Simulation summary

LDA predicts that Ba2HgO2Cl2 (space group C2/m) has an effective mass of electrons of 0.58 m₀.
DD-RSH-CAM predicts that Ca1 F6 La1 Na1 (space group P3) has a computed band-gap energy of 13.48 eV.